First-principles data

Q: What does r2SCAN+rVV10 give for the reaction SiH2Cl* → SiH2* + Cl* (decomposition of an adsorbed fragment; the group's Cl moves to a surface Si atom that is three or more bonds from its site, and its Si atom bonds to a surface Si atom that is two bonds from its site) at the two atoms of one dimer (Si-SiH2Cl and Si-Cl) on otherwise clean Si(001)-(2×1) with one Ge substituent in the nearest equivalent top site unbonded to the site (2.36 nm² cell) (remark: the path was followed in a higher electronic state)?
A: The ΔE_ZPE of the reaction is 0.00 eV.

Task: estimate the r2SCAN+rVV10 result for the etch step (*Si)2(*SiF)SiF + HF(g) → (*Si)(*SiF)SiF2 + *SiH (HF breaking the Si-Si back bond; doped with As; As in place of a subsurface Si, two bonds from the site) on (100) silicon with a 2×1 dimer reconstruction and every dimer atom singly F-terminated (1.18 nm² cell) (remark: a state is metallic, and so sensitive to the k-mesh; for very heavy doping, and the dopant's effect is uncertain by about 0.1 eV).
Answer: ΔZPE_rxn (separated reactants → product) 0.02 eV